Simulation summary

## FeIr6Cu (P4/mmm), keeping the FePt6Cu lattice
hybrid DFT (HSE06) results
calculated VBM–CBM gap: 0.00 eV